Computed values

When InAl5As3P3 (space group P3m1, no. 156) is calculated with HSE06, the lattice constant a is 3.986 Å, the lattice constant c is 19.59 Å, the density is 3.496 g/cm³, the mean distance to the nearest neighbour is 2.411 Å, the shortest distance from In to its first shell of neighbours is 2.542 Å and the longest distance from In to its first shell of neighbours is 2.623 Å. When PbMgSe2 (space group Cm) is calculated with r²SCAN, the volume is 25.0 Å³/atom. When lanthanum lutetium oxide (space group P3m1, no. 156) (-1.6% biaxial strain in the (11-20) plane) is calculated with mBJ (remark: doubtful), the electron effective mass is 7.16 m_e. We ran PBEsol+DMFT on AgCrTe2 (space group R-3m, no. 166) and found that its largest lasting moment of a d shell in the paramagnet is 3.388 μB and its largest instantaneous moment of a d shell is 3.586 μB. When Li5NI2 (space group Immm) is calculated with PBEsol, the volume is 19.7 Å³/atom. We ran PBEsol+DMFT on neodymium cuprate (space group I4/mmm, no. 139) (on the lattice of Dy2CuO4) and found that its largest lasting moment of a d shell in the paramagnet is 0.170 μB, its largest instantaneous moment of a d shell is 0.767 μB and its mass enhancement of the quasiparticles is 1.675. When Mg2ZrAu (space group I4/mmm, no. 139) is calculated with LDA, the density of states within about 0.2 eV of the Fermi level is 0.413 states/eV per atom. We ran SevenNet-l3i5+D3(BJ) (machine-learned potential) on nevskite (BiSe) (space group P-3m1) (+1.5% uniaxial strain along [1-100]) and found that its energy relative to the unstrained cell is 0.627 meV/atom and its uniaxial stress, positive in tension is 0.471 GPa. We ran r²SCAN on Ti4FeRh (space group P4/mmm) (-1% uniaxial strain along [110]) and found that its lattice constant a is 3.008 Å, its lattice constant c is 9.698 Å, its density is 6.630 g/cm³, its mean distance to the nearest neighbour is 2.604 Å, its shortest distance from Rh to its first shell of neighbours is 2.648 Å and its longest distance from Rh to its first shell of neighbours is 2.672 Å. When TiCoAgAl (space group I-4m2, no. 119) is calculated with r2SCAN+rVV10, the volume is 14.2 Å³/atom. As measured, Ni2GeO4 (Fd-3m) has a longitudinal speed of sound of 7.14 km/s (spinel, polycrystal) and a transverse speed of sound of 3.93 km/s (spinel, polycrystal). When spinel nickel germanate is calculated with PBEsol, the Poisson's ratio (Hill average) is 0.338, the longitudinal speed of sound in a polycrystal is 7.077 km/s, the transverse speed of sound in a polycrystal is 3.501 km/s and the elastic Debye temperature is 545.9 K. We ran rev-vdW-DF2 on Co2S (space group Cmcm, no. 63) (at 4 GPa) and found that its volume is 13.0 Å³/atom.